Computed values

We ran r2SCAN on Sr2PdSn6 intermetallic (space group Cmce) (partner: MgO(001)) and found that its r²SCAN work of adhesion W_ad with MgO(001) is 0.30 J/m² and its W_ad/W_coh on MgO(001) (r2SCAN) is 0.20.